According to r²SCAN, NaNbO3 [C2/c] has an average distance between Na and its 4 nearest neighbours of 2.317 Å.
According to GGA-PBEsol, HfLi<sub>2</sub>Na<sub>6</sub>O<sub>6</sub> [P1, #1] has an average distance between Na and its 4 nearest neighbours of 2.335 Å.